formula  space group  system  theory  remark  result
LaIn3Bi2  C2/c  (001) surface, 9.2 Å film  r2SCAN  -  surface energy 0.3 J/m^2
La₂PtPd₂  Immm, No. 71  -  MACE-MPA-0 (machine-learned potential)  -  mean atomic volume 23 Å^3/atom
Y5RuIr4  P4/mmm  -  PBEsol  -  mean atomic volume 19 Å^3/atom
(11-20) NdTlSe₂ surface  R-3m, No. 166  film thickness 4.2 Å  PET-OMat-S (machine-learned potential)  not the ground state  surface energy 0.4 J/m^2